Calculated properties

rhombohedral Ba2AcNbO6 (space group R-3, No. 148) was studied in r2SCAN, where its average volume per atom equals 16.8 Å³ per atom. Within r2SCAN+D4, orthorhombic molybdenum(III) iodide (MoI3) (space group Pmmn, No. 59) is found to have an average volume per atom of 37.1 Å³ per atom.